HSE06 predicts that Ag<sub>2</sub>Bi<sub>2</sub>ZrO<sub>4</sub>Se<sub>2</sub> (space group I4/mmm) (-1.5% biaxial strain parallel to (001)) (remark: doubtful) has an Im(ñ) at 589 nm of 0.510.
r2SCAN predicts that HgSnSTe (space group I-4m2) (remark: doubtful: two programs disagree under PBEsol) has an Im(ñ) at 589 nm of 3.172.